InGaZnO4 (amorphous, quench rate = 270 K/ps), O atom (neighbours Ga at 1.87 Å (which has 4 O), Zn at 1.98 Å (4 O), Zn at 2.07 Å (4 O), In at 2.20 Å (6 O)), undefected host, quenched structure no. 1, broadening width 1 eV, energies corrected to reproduce the experimental peak in ZnO by r2SCAN with a full core hole (remark: not checked against measurements; a learned potential made the glass) → O K-edge XAS peak cross-section (1st of 2 peaks) 0.95 Mb, oxygen K-edge photoabsorption cross section at peak 2 of 2 1.12 Mb
amorphous multicomponent oxide with In, Ga and Zn cations in a mole ratio of 1:2:1, O atom (neighbours Ga at 1.86 Å (which has 3 O), Ga at 1.89 Å (5 O), Zn at 1.93 Å (4 O); 2.48 Å from the defect) at an O vacancy (charge 0; the missing O was bonded to 2 Ga and 1 Zn; nearest metals Ga at 1.5 Å, Ga at 1.6 Å, Zn at 2.1 Å, Zn at 3.4 Å and Ga at 3.5 Å), broadening of 1 eV, energy axis shifted so the ZnO peak matches experiment by r2SCAN with half a core hole (remark: not checked against measurements; a learned potential made the glass) → O K-edge XAS peak cross-section (1st of 4 peaks) 1.04 Mb, oxygen K-edge photoabsorption cross section at peak 2 of 4 0.82 Mb, maximum cross-section of the 3rd of 4 peaks in the O K-edge absorption spectrum 0.92 Mb, photoabsorption cross-section σ at O K-edge peak 4 of 4 0.71 Mb